Simulation summary

According to r2SCAN+rVV10, S4TiZr (C2/m) has a shortest Ti–S distance of 2.44 Å and a shortest Zr–S distance of 2.54 Å.
At the r2SCAN level, Ce3In (Pm-3m) shows a σ_abs/V for a small spherical nanoparticle in water at λ = 400–700 nm of 17 μm²/μm³ and a σ_abs/V for a small spherical nanoparticle in water at λ = 700–1350 nm of 3.8 μm²/μm³.